MoSnSe3Te (Pm, No. 6) by LDA (remark: doubtful: it includes the strain energy of another functional's geometry) -> formation energy -0.19 eV per atom
M'-type TaYO4 by PBEsol -> onset of strong absorption (10 per μm) 4.625 eV, reflectance at 589 nm 15.82 %, refractive index at 589 nm 2.321, extinction coefficient at 589 nm 0.000, refractive index at 193 nm 2.499, extinction coefficient at 193 nm 1.067
CaAgF4 (I4/mcm) by AM05 (remark: doubtful: the average over energy may be far from the value at the Fermi level itself, and can even change the other way) -> density of states within about 0.4 eV of the Fermi level 0.441 states/eV per atom
Sr2PdIn2Sn4 (I4/mmm), (101) surface, 5.7 Å film by r²SCAN -> density of states within about 0.2 eV of the Fermi level 0.348 states/eV per atom